Simulation summary

HSE06 hybrid DFT gives a (100)-oriented orthorhombic Ba5Fe4S11 surface in Pmn21 (terminated by S over Ba and BaS, from the bulk band edges) an electron affinity (EA) of 2.71 eV. HSE06 hybrid DFT predicts that a (311)-oriented cubic Pb7SnTe8 surface in Fm-3m (terminated by 2 Pb (out of Pb3Sn) over a half-occupied layer of Te, a half-occupied layer of Pb and 4 Te, from the bulk band edges) has an electron affinity (EA) of 3.33 eV.